First-principles data

Q: What does PET-OMat-S (machine-learned potential) give for NbRu5 (Cmmm)?
A: The V/N is 15 Å^3/atom.

Q: What does DFT-PBEsol give for Mg2Pb3Se3Te2 (Imm2)?
A: The V/N is 27 Å^3/atom.

Task: estimate the DFT-r2SCAN result for ScTiSnN (P63mc).
Answer: V/N 16 Å^3/atom

Task: estimate the DFT-PBEsol result for InTeS (Cmcm).
Answer: V/N 26 Å^3/atom